Ca3AsCl3 [Pm-3m, No. 221] (in the Ca3PCl3 lattice) was studied in PET-MAD-S 1.6 (machine-learned potential), where its G_VRH equals 29.88 GPa, its Hill Young's modulus EH equals 73.33 GPa, its elastic constant C11 equals 107.4 GPa, its elastic constant C12 equals 13.51 GPa, its elastic constant C44 equals 21.90 GPa and its Poisson's ratio (Voigt–Reuss–Hill average) equals 0.227.
Within HSE06@PBE, Li2CN2 [I4/mmm] is found to have a calculated band gap of 4.8 eV.